At the r2SCAN+rVV10 level, Hf$_{0.5}$Zr$_{0.5}$O$_{2}$ (polar orthorhombic Pca2₁) doped with Lu on 6.25% of the cation sublattice and charge-balanced by vacancies on 1.56% of O sites (in-plane lattice fixed to the polar phase's (111) plane at 0% biaxial strain, most stable orientation of this phase, one Hf$_{15}$Zr$_{15}$Lu$_{2}$O$_{63}$ special quasirandom structure) shows an effective coordination of Lu atoms of 6.3, an average length of bonds to Lu of 2.217 Å, an effective coordination of Hf atoms of 6.7, an average length of bonds to Hf of 2.131 Å, an effective coordination of Zr atoms of 6.6 and an average length of bonds to Zr of 2.142 Å.